YBiSe (space group P4/nmm) by DFT (PBE) -> formation enthalpy -1.20 eV atom⁻¹
CuBS2 (space group I-42d) by r2SCAN+rVV10 -> electron density-of-states effective mass 0.47 m0, minimum directional electron effective mass 0.37 m0, m*<sub>e</sub> along the heaviest axis 0.77 m0, CB to CB+1 separation ΔE at the CBM k-point 1.22 eV, density of states effective mass of holes m<sub>dh</sub> 0.91 m0, m<sub>h</sub>* along the lightest direction 0.87 m0
Ti7C4O4 (space group P3m1) by r2SCAN+rVV10 -> plasma frequency spread Δω<sub>p</sub> (max − min) 4.09 eV
Tl<sub>2</sub>Se<sub>3</sub> (space group C2/c) by r2SCAN meta-GGA -> high-frequency dielectric constant 12.77, lowest optical phonon frequency ω<sub>opt</sub>(Γ) -50 cm⁻¹, maximum zone-center phonon frequency with LO-TO splitting 252 cm⁻¹
ErNb<sub>4</sub>C<sub>5</sub> (space group P-1) by r2SCAN meta-GGA -> crystal density 8.39 g/cm3, E<sub>compound</sub> − E<sub>competing</sub> phases 12 meV per atom, density of states at the Fermi level 0.29 per eV per atom
TlLa<sub>2</sub>F<sub>7</sub> (space group Immm) by r2SCAN meta-GGA -> average volume per atom 15.7 Å3/atom
Ca4NiAu (space group Pmc21) by r2SCAN, for the best-conducting or the mean polarisation -> lowest plasmon excitation energy (polarization-averaged or polarized along the best-conducting direction) 4.52 eV
PbTeO<sub>3</sub> (space group P2<sub>1</sub>/c) by r2SCAN, of the electrons alone, at long wavelengths -> refractive index anisotropy (Δn) 0.162, optical refractive index 2.213; vs expt.: PbTeO3 (plumbotellurite, α, orthorhombic): refractive index 2.23 (at 589 nm)
BaSn3 (space group Pm-3m) by r2SCAN meta-GGA -> crystal density 6.68 g/cm3, E<sub>compound</sub> − E<sub>competing</sub> phases 164 meV per atom, cohesive energy per atom 3.31 eV atom⁻¹, density of states at the Fermi level 0.25 per eV per atom
B2OS2 (space group C2/c) by r2SCAN+rVV10 -> formation enthalpy -1.07 eV atom⁻¹
LiBePdBr<sub>5</sub> (space group Pm) by r2SCAN, of the electrons alone, at long wavelengths -> refractive index anisotropy (Δn) 0.511, optical refractive index 1.948
Cd<sub>3</sub>I<sub>5</sub>Br (space group Pmmn) by r2SCAN+rVV10 -> crystal density 5.55 g/cm3, E<sub>compound</sub> − E<sub>competing</sub> phases 75 meV per atom, cohesive energy per atom 2.11 eV atom⁻¹
cubic KCaF<sub>3</sub> by r2SCAN+rVV10 (remark: without LO-TO splitting) -> top zone-centre optical mode 456 cm⁻¹
irarsite (IrAsS) (space group P2<sub>1</sub>3) by r2SCAN+rVV10 -> average volume per atom 16.2 Å3/atom
KPbLaF6 (space group P-6) by HSE06 hybrid DFT -> calculated minimum direct band gap 6.52 eV
K<sub>2</sub>FeGaTe<sub>4</sub> (space group I-42m) by r2SCAN+rVV10 -> largest principal effective mass of holes 2.09 m0, vertical energy spacing from the valence band edge to the next band below 0.30 eV, smallest vertical gap to the next band up among states near the conduction band edge 0.08 eV, smallest energy separation to the next band among states near the valence band maximum 0.00 eV